We ran r²SCAN+rVV10//rev-vdW-DF2 on the reaction C6H6* → cyclo[CCHCHCHCHCH]* + H* on Rh(100) (remark: not checked against measurements) and found that its ΔE_rxn (species adsorbed separately) is 0.87 eV.
We ran RPBE//rev-vdW-DF2 on HCOOH* → COOH* + H* on Mo(110) precovered with 6.2 O/nm² (1.12 nm² cell) (remark: not checked against measurements) and found that its ΔE_rxn (species adsorbed separately) is -0.51 eV.